DFT results

Ir1 Na1 S2 (space group P-3m1) was studied in GAM, where its ε(0) equals 12.
Within DFT-PBEsol, Ag1 Li2 S4 Sb1 (space group I-42m) (lattice fixed to that of Li₂AgAsS₄) is found to have an ε(0) of 9.
cadmium metatantalate (space group C2/m) was studied in DFT-PBEsol, where its ε(0) equals 15.
Sr3Al2As4 (space group C2/c) (+1.5% biaxial strain in the (100) plane) was studied in DFT-PBEsol (remark: doubtful), where its ε(0) equals 18.